Calculated properties

## pristine α-Al2O3(1-102), ordered monolayer of the amine C12H27N (R-NH2 → RNH2*, R = dodecyl), 2.74 molecules per nm², 2 per cell
rev-vdW-DF2 results
remark: not checked against measurements
reaction energy per molecule (from the uncoated surface and the gas, negative if favourable): -2.66 eV
reaction energy per area (from the uncoated surface and the gas, negative if favourable): -7.3 eV/nm²